Calculated properties

barium manganese tetrafluoride (BaMnF4) (space group No. 36), (0 1 0) facet, 22.6 Å thick film
functional: GGA-PBEsol
remark: not the ground state
electron affinity: 2.1 eV

tellurium(VI) oxide (TeO3), free-standing 2D crystal
functional: HSEsol
electron affinity: 5.9 eV

Al5NP3As (space group No. 44), (0 1 0) facet, 3.8 Å thick film
functional: GGA-PBEsol
electron affinity: 4.1 eV

CsLiCl2 (space group No. 129), (1 0 0) facet, 12.1 Å thick film
functional: PBEsol+D3
electron affinity: 1.4 eV

Al3B2As5 (space group Imm2), (100) surface, 7.4 Å film
functional: GGA-PBEsol
electron affinity: 4.8 eV

orthorhombic YFO, (0 0 1) facet, 10.3 Å thick film
functional: HSE
remark: doubtful: the run may have ended in a false, metastable or unconverged electronic or spin state
electron affinity: 3.0 eV

CdClI, sheet
functional: HISS
electron affinity: 3.0 eV

BaSiSe3 (space group C2/m), (001) surface, 16.0 Å film
functional: GGA-PBEsol
electron affinity: 2.7 eV

cobaltite (cobalt arsenic sulfide), (0 1 0) facet, 16.5 Å thick film
functional: mTASK
electron affinity: 4.4 eV

CdZn4S5 (space group Imm2), (100) surface, 7.7 Å film
functional: LDA
electron affinity: 4.2 eV

ZrS2 (space group Fd-3m), (001) surface, 5.1 Å film
functional: GGA-PBEsol
electron affinity: 4.7 eV

TlCdSbBr6 (space group P312), (11-20) surface, 14.3 Å film
functional: r2SCAN+rVV10
electron affinity: 3.6 eV